DFT results

TASK on r2SCAN geometries gives rutile GeO₂ (P42/mnm) containing 7.5×10²⁰ cm⁻³ substitutional W on Ge sites (2.08% site fraction) (periodic neutral dopants, r2SCAN lattice of the undoped material, dopant site symmetry mmm, SOC not included) (remark: not checked against measurements; another form is close in energy, and other methods may prefer it) a projection of the CBM state onto W of 0.3 % and an energy of the minority-spin conduction band edge relative to the majority-spin edge of 0.017 eV.